DFT results

We ran DFT-LDA on tetragonal Al$_4$La in I4/mmm, #139 and found that its energy of formation is -0.2 eV/atom. Experiment gives Al4La (phase not stated) a formation enthalpy of -42.2 kcal/mol (298 K).
We ran OFR2 on rhombohedral BaSb$_2$B$_2$O$_7$ in R32, #155 (remark: doubtful: it includes the strain energy of another functional's geometry) and found that its energy of formation is -2.1 eV/atom.